When Na2CO3 (C2/m) is measured, the density is 2.532 g/cm³ (at STP) and the cohesive energy is 2809.5 kJ/mol (enthalpy of atomisation at 298 K).
Task: estimate the r2SCAN meta-GGA result for Na₂CO₃ (soda ash) [Pmmn, no. 59].
Answer: density 2.25 g/cm³, energy above competing phases 20 meV/atom and cohesive energy 4.91 eV/atom

Q: What does r2SCAN meta-GGA give for Ag4TeSeS6 [Cm]?
A: The magnetic moment is 0.00 μB/atom.

Task: estimate the r2SCAN+rVV10 result for ScBiB₂S₆ [R3̄, no. 148] (remark: without LO-TO splitting).
Answer: highest zone-center phonon 835 cm-1

Q: What does r2SCAN+rVV10 give for KAlF4 [Cmcm]?
A: The static dielectric constant is 4.8.

Task: estimate the DFT (PBE) result for CuBiBaS₃ [P4/nmm, no. 129].
Answer: density 5.73 g/cm³, energy above competing phases 50 meV/atom, cohesive energy 3.74 eV/atom and states at Fermi level 0.16 per eV per atom

Task: estimate the r2SCAN meta-GGA result for antifluorite dirhodium phosphide.
Answer: resistivity at 300 K of a square wire 8 nm wide in r2SCAN 15.9 μΩ cm

Q: What does phonons alone in r2SCAN, at 300 K give for PtRhMgSc [P4₂/mmc, no. 131]?
A: The mean free path of electrons at 300 K in r2SCAN is 24.7 nm.

Q: What does DFT (PBEsol) give for HgAgPd₂ [I4/mmm, no. 139]?
A: The logarithmic mean energy of the phonons that couple is 11.5 meV and the product of λ and the phonons' mean square energy is 17 meV².

Q: What does r2SCAN meta-GGA give for Ta₂SrRb₂O₇ [I4/mmm, no. 139]?
A: The magnetic moment is 0.00 μB/atom.

Q: What does HSE06 hybrid DFT give for KRbI₂Br₄ [P2/m, no. 10]?
A: The computed band gap is 2.67 eV.

Task: estimate the r2SCAN meta-GGA result for Mg₂BiNa₃O₆ [C2/m, no. 12].
Answer: formation energy -2.02 eV/atom

Q: What does r2SCAN meta-GGA give for PdZr2S4 [Pm]?
A: The electron effective mass is 0.53 m_e.

Q: What does r2SCAN+rVV10 give for YbKPo₂ [P3̄m1, no. 164]?
A: The largest atomic moment is 0.49 μB, the magnetisation is 0.00 T, the size of the spin polarisation at Fermi level is 0.0 % and the lead of parallel spins over the best other order is -7.5 meV per magnetic atom.

Q: What does r2SCAN meta-GGA give for antifluorite disodium sulfide?
A: The electronic permittivity is 3.20.

Q: What does r2SCAN+rVV10 give for Be2AlF7 [P63/m]?
A: The density is 2.43 g/cm³, the energy above competing phases is 16 meV/atom and the cohesive energy is 5.43 eV/atom.

Q: What does r2SCAN meta-GGA give for Mg₂ErNa [Fm3̄m, no. 225] (remark: 4f moments left out)?
A: The magnetic moment is 0.00 μB/atom.